Computed values

Compound & Case & Functional & Remark & Electric quadrupole coupling constant C_Q of the O-17 nucleus [MHz] \\
\hline
amorphous form of InGaZnO$_4$ & O atom (bonded to 3 In; 3.29 Å from the defect) at an O vacancy holding one H (charge -1; as H on metal; the missing O was bonded to 3 In and 1 Zn; nearest metals Zn at 1.6 Å, In at 2.0 Å, In at 2.3 Å, In at 2.5 Å and Ga at 3.6 Å) & HSE06 on r2SCAN geometries & such values missed their lab check; a learned potential made the glass; metals trap two of the electrons, and in HSE06 such forms are almost never as stable as charge +1 & 5.07 \\